Calculations on a free-standing 1.71 nm thick (110) film of NiSi2 in Fm-3m (9 atomic layers, 300 K, current along [1-10]) with r2SCAN meta-GGA (remark: not checked against measurements) yield a ballistic Landauer conductance per width of 9.23 G₀/nm, a ballistic conductance per unit cross-sectional area of 0.417 ×10¹⁵ S/m², a per-area ballistic conductance ratio (G/A)/(G/A)_bulk of 0.757 and a σ/σ_bulk (same constant τ) of 0.584.
With PBE0-D3(BJ)//ωB97X-D3(BJ), we obtain for the gas-phase ion-pair formation e⁻ + CFCl2I → CCl2I⁺ + F⁻ + e⁻ (remark: not checked against measurements) a thermochemical threshold at 0 K of 8.86 eV.
Calculations on the etch step (*Si)2(*SiCl)Si• + Br2(g) → (*Si)2(*SiCl)SiBr + Br(g) (the dangling bond taking Br from Br2) on dimer-reconstructed Si(100)-(2×1) surface with each dimer atom capped by one Cl (1.18 nm² supercell) with HSE06-D3(BJ)//r2SCAN+rVV10 with a ωB97M-V cluster correction (remark: not checked against measurements; without the halogen atom's spin-orbit coupling) yield an energy of reaction between the separated reactants and the separated products of -1.64 eV and a final-state energy before desorption, relative to the separated reactants of -1.81 eV.
With rev-vdW-DF2, we obtain for the (001) surface of RhSi in Pnma (outer planes as cut: Si/Si/Rh/Rh at depths of 0.0/0.7/1.7/2.3 Å, axes: 5.6 × 3.1 × 6.4 Å) (remark: not checked against measurements) a WF of 4.85 eV.
Calculations on SnO (monolayer, free-standing), defect: V_Sn with rev-vdW-DF2 (remark: the same atoms are lower as another defect; an unsure charge correction; such values missed their lab check) yield a (+2/+1) thermodynamic transition level above the valence band edge of -0.65 eV, a (+2/+1) thermodynamic transition level below the conduction band edge of 3.70 eV and an absolute (+2/+1) transition level (vacuum level = 0) of -6.23 eV.
Calculations on N substituting for one Ti atom at a depth of 4.0 Å in Al-terminated Al3Ti(110) (N shifts off the site during geometry optimization) with RPBE on rescaled rev-vdW-DF2 geometries (remark: the same calculation in rev-vdW-DF2 missed its lab check on pure metals) yield a substitution energy of N for Ti (N referenced to gas-phase NH3 minus 3/2 H2, Ti to solid Ti) of 2.61 eV.
With LAK + Boltzmann transport with a constant mean free path, we obtain for ZrBr in R-3m (r2SCAN-relaxed structure) (remark: not checked against measurements; without dispersion, so weakly bound layers or chains may lie too far apart; its Fermi surface is small, so slight doping could change this greatly; it has a gap, or nearly one, in some functional, so may be no metal) a three-axis average of the transverse orbital MR at a field-mean free path product of 100 T nm of 1.3 %, a three-axis average of the transverse orbital MR at a field-mean free path product of 1000 T nm of 80 %, a three-axis-averaged longitudinal orbital magnetoresistance at Bλ = 100 T·nm of 0.45 % and a three-axis-averaged longitudinal orbital magnetoresistance at Bλ = 1000 T·nm of 3.8 %.
Calculations on the reaction Hf(OtBu)4 → Hf(OtBu)3* + OtBu* (Hf(OtBu)4 = tetrakis(tert-butoxo)hafnium) on W native oxide, modeled as a-WO3 with 4.1 OH/nm² (surface cell area 1.46 nm²) with r2SCAN+rVV10 (remark: one patch of a glass that a learned potential made) yield a d_Hf-O (new bond, product state) of 2.01 Å and a d_O-W (new bond, product state) of 1.85 Å.
With r2SCAN meta-GGA, we obtain for Co migration by the interstitial mechanism in anatase TiO2 in I41/amd (path: the lowest for long-range travel, charge +3) (remark: not checked against measurements) a migration barrier of 0.90 eV.
Calculations on the gas-phase reaction Ge(OEt)4 → Ge(OH)(OEt)3 + C2H4 with ωB97M-V//PBE0-D3(BJ) (remark: not checked against measurements) yield a ΔH_rxn at 298 K of 58.1 kJ/mol, a Gibbs free energy change of the reaction at 298 K and 1 bar of 3 kJ/mol, a Gibbs free energy change of the reaction at 500 K and 1 bar of -36 kJ/mol and a Gibbs free energy change of the reaction at 700 K and 1 bar of -75 kJ/mol.
Calculations on interstitial N in α-quartz SiO2 in P3221 (charge 0, spin 1/2, about C1 symmetry, nucleus: N with 1 O at 1.31 Å and 2 Si at 1.74 Å, part of the defect, 1.31 Å from the atom with the most spin) with HSE06 hybrid DFT yield a principal component of A(¹⁴N) with the smallest absolute value of -8.86 MHz, a ¹⁴N principal hyperfine coupling constant (middle by magnitude) of -9.36 MHz, a largest-magnitude principal value of the ¹⁴N hyperfine tensor of 49.4 MHz and a core-polarization contribution to the ¹⁴N isotropic hyperfine coupling constant of -18.8 MHz.
Calculations on a Si atom (bonded to 3 Si at 2.30 to 2.41 Å; 0.0 Å from the defect's centre; 1.0 Å into the Si from the interface) at a Si dangling bond (backed by three Si, a centre of the Pb family) (charge -1; 1.0 Å into the Si from the interface) in a stack of nitrided SiO2/Si(001) with HSE06 hybrid DFT (remark: one small model of the interface) yield a ground-state IAO charge of Si of -0.39 e.
Calculations on one N atom replacing one O atom in amorphous In-Ga-Zn oxide (In:Ga:Zn atomic ratio 5:1:6) (site: O, original bonds: In 1.99/2.19/2.20/2.24 Å, Fermi level: CBM, reference states: ½N2 and ½O2) with r2SCAN meta-GGA (remark: a learned potential made the glass; not checked against measurements, and a related check on crystals missed; a single hole may be bound too weakly; one site in one model) yield a ΔE_f (charge 0) of 4.67 eV.
Calculations on Co(CH2CHCH2)* + H* → Co* + CH3CHCH2* on Co(0001) with rev-vdW-DF2 (remark: this method missed its lab check) yield a ΔE‡ from the separately adsorbed reactants of 1.07 eV.
With HSE06-D3(BJ)//r2SCAN+rVV10, we obtain for the etch reaction HfF4(s) + Htfac(g) → HfF3(tfac)(g) + HF(g) (tfac = trifluoroacetylacetonate) of HfF4 in its bulk form in C2/c (remark: only r2SCAN+rVV10 has a lab check's verdict) an overall reaction energy per atom removed of 2.20 eV.
With r2SCAN meta-GGA, we obtain for an O atom (bonded to 1 In, 2 Ga and 1 Zn; 2.51 Å from the defect) at an O vacancy holding two H (charge 0; as two H on metals; the missing O was bonded to 2 In and 2 Ga; nearest metals Ga at 1.7 Å, Ga at 2.2 Å, In at 2.4 Å, In at 2.4 Å and Zn at 3.6 Å) in amorphous oxide with a metal composition of In:Ga:Zn = 4:2:3 (remark: such values missed their lab check; a learned potential made the glass; the sign means little, as η is near 1) a C_Q (e²qQ/h) of ¹⁷O of 2.62 MHz and an asymmetry parameter η of the electric field gradient tensor of 0.95.
Calculations on β-Si3N4 (N(2c) site, on the C_3 axis) with r2SCAN meta-GGA yield a minimum principal value of the onsite force-constant tensor Φ_ii of the nitrogen atom of 10.6 eV/Å², a middle eigenvalue of the on-site force-constant matrix of N of 39.2 eV/Å² and an on-site IFC of N (stiffest axis) of 39.2 eV/Å².
Calculations on Nb3Sb in Pm-3n (r2SCAN-relaxed structure) with LAK + Boltzmann transport with a constant mean free path (remark: the same calculation in r2SCAN missed its lab check; the mean Hall coefficient's sign depends on the scattering that is assumed) yield an ordinary Hall effect (OHE) coefficient at 295 K (weak field, negative for electrons) of 7.69 ×10⁻¹⁰ m³/C.
With r2SCAN+rVV10, we obtain for pseudomorphic Ir on Rh(110) (1 monolayer) (remark: the slab's magnetism may be an artefact) a work function (WF) of 5.03 eV, a shortest distance between the first layer and substrate Rh atoms of 2.58 Å, a first-layer Bader charge per atom of -0.11 e, a size of the outermost atomic layer's Hirshfeld spin moment, per atom of 0.51 Bohr magnetons and a top-layer d-band center, ε_d − E_F of -2.19 eV.
Calculations on a pair of neutral Ar and La atoms in vacuum (lowest-energy spin-unrestricted solution found) with scalar-relativistic r2SCAN yield a ⟨S^2⟩ at 0.6 Å separation of 0.75, a ⟨S^2⟩ at 0.7 Å separation of 0.76, a ⟨S^2⟩ at 0.8 Å separation of 0.79, a ⟨S^2⟩ at 0.9 Å separation of 0.76, a ⟨S^2⟩ at 1 Å separation of 3.76 and a ⟨S^2⟩ at 1.1 Å separation of 8.76.
With ωB97M-V//r2SCAN+rVV10, we obtain for Cl2 adsorbed on the bare a-InGaZnO4 surface (a = amorphous) (coverage 0.86 per nm², reacted: split into Cl (on Zn) and Cl (on O and Zn), 1 Cl-Cl bond opened) (remark: not checked against measurements; one small patch, and a learned potential made the glass; other products may be lower) an adsorption energy with surface reaction, referenced to the gas-phase molecule (exothermic negative) of -1.68 eV.
Calculations on Cu on Zn's site in wurtzite ZnO in P63mc (charge +1, spin 1, about C1 symmetry, nucleus: Zn with 4 O at 1.95 to 2.05 Å, 3.22 Å from the atom with the most spin) with HSE06 hybrid DFT yield a ⁶⁷Zn quadrupolar coupling constant C_Q of 16.0 MHz, a η_Q of 0.04, a site spin magnetisation (Voronoi-cell integration) of 0.004 electrons, a s-orbital spin population in the atom's PAW sphere of -0.002 electrons and a d-orbital spin population in the atom's PAW sphere of 0.006 electrons.
With PBEsol on HSE06 geometries, we obtain for the H–vacancy complex (H_i–V_Mg) in rock-salt MgO (charge 0, spin 1/2, about C4v symmetry, nucleus: Mg with 6 O at 2.04 to 2.15 Å, 2.14 Å from the atom with the most spin, mean of 4 alike) (remark: HSE06, which gave the structure, may spread the hole too far; the isotropic part lacks core polarization) a ²⁵Mg isotropic hyperfine coupling constant of 1.83 MHz and an anisotropic ²⁵Mg hyperfine coupling constant b (A∥ = a + 2b) of -0.11 MHz.
With PBE0-D3(BJ), we obtain for gaseous YCl3(OH2) a dipole moment of 4.71 D, a HOMO eigenvalue of -8.69 eV, a computed frontier orbital energy gap of 6.96 eV, an E_ZPE of 72.7 kJ/mol, an absolute entropy at 298 K (standard state) of 410 J/(mol K) and a harmonic frequency of the strongest IR band of 398 cm-1.
With B2GP-PLYP-D3(BJ)//ωB97X-D3(BJ), we obtain for the gas-phase dissociative ionization e⁻ + HfPh(OMe)3 → Hf(OMe)3 + Ph⁺ + 2 e⁻ (remark: not checked against measurements) a thermochemical threshold at 0 K of 12.12 eV.
Calculations on an O vacancy plus 2 extra F atoms near the interface between (001)-oriented bixbyite In2O3 and an amorphous Al2O3 overlayer (4.7 Å from interface 1, on the bixbyite In2O3 side) with r2SCAN meta-GGA (remark: one site in one model; shallow levels aren't counted) yield a stable charge state across the band gap of bixbyite In2O3 of 0.00 e.
Calculations on an O atom (bonded to 4 In; 3.39 Å from the defect) at an O vacancy (charge 0; the missing O was bonded to 2 In and 1 Ga; nearest metals In at 1.7 Å, In at 1.7 Å, Ga at 2.6 Å, Ga at 3.1 Å and Ga at 3.3 Å) in a-In-Ga-O (cation ratio In:Ga = 2:1) with r2SCAN meta-GGA (remark: not checked against measurements; a learned potential made the glass; it may ionize in a larger cell; with the core hole its sign may differ) yield an initial-state O 1s core-level binding energy shift relative to the O average in the defect-free film of -0.36 eV and a change in the atom's initial-state O 1s binding energy on introducing the defect of -0.29 eV.
Calculations on an O atom (bonded to 2 In and 2 Ga; to 2 In and 1 Ga without the defect; 3.16 Å from the defect) at an O vacancy holding two H (charge +2; as one H on metal and a hydroxyl; the missing O was bonded to 3 Ga; nearest metals Ga at 1.8 Å, Ga at 2.4 Å, Ga at 2.8 Å, Ga at 2.9 Å and Ga at 3.1 Å) in amorphous oxide with a metal composition of In:Ga:Zn = 1:4:1 with LAK on r2SCAN geometries (remark: such values missed their lab check; a learned potential made the glass) yield a C_Q (e²qQ/h) of ¹⁷O of 4.05 MHz.
With r2SCAN meta-GGA, we obtain for interstitial O in amorphous In-Zn oxide (In:Zn = 1:2) (charge 0, as a peroxide ion, with O bonded to In at 2.23 Å, In at 2.32 Å, and O bonded to In at 2.19 Å, In at 2.29 Å, In at 2.41 Å) (remark: a learned potential made the glass) a d(O–O) of 1.527 Å, a highest harmonic LVM wavenumber of the defect in a rigid host of 814 cm-1 and an average Bader charge of those O atoms of -0.73 e.
With transition-state theory on PBE0-D3(BJ), we obtain for the gas-phase reaction Ta(iBu)F4 → TaHF4 + Me2C=CH2 (remark: not checked against measurements; the saddle lies below the separated products) a log10 of the high-pressure-limit rate constant in s⁻¹ at 200 °C of -0.8, a log10 of the high-pressure-limit rate constant in s⁻¹ at 300 °C of 1.6 and a log10 of the high-pressure-limit rate constant in s⁻¹ at 400 °C of 3.2.
Calculations on the Ir_Al defect 4.2 Å beneath the Al/Ni-terminated (110) surface of NiAl with rev-vdW-DF2 yield a vertical position of Ir above the clean surface's outermost atoms of -4.16 Å, a distance of Ir from the ideal lattice position of 0.01 Å, a nearest-neighbor Ir–Ni distance of 2.61 Å, a nearest-neighbor Ir–Al distance of 2.76 Å, a Bader charge on Ir of -1.41 e and a greatest distance moved by a host atom of 0.13 Å.
With B2GP-PLYP-D3(BJ)//ωB97X-D3(BJ), we obtain for the gas-phase dissociative electron attachment e⁻ + ZnMe(GeH3) → ZnMe⁻ + GeH3 (remark: not checked against measurements) a thermochemical threshold at 0 K of 2.15 eV.